We ran WC on lonsdaleite-type tin ((0001) in-plane biaxial strain of -1.5%) (remark: without LO-TO splitting) and found that its highest phonon wavenumber at q = 0 (without LO–TO splitting) is 198 cm-1. Measurements on Sn (β-Sn, I41/amd) find a highest zone-centre phonon of 126.6 cm⁻¹ (Γ5 mode, zero-pressure value of fit to pressure data, Raman spectroscopy).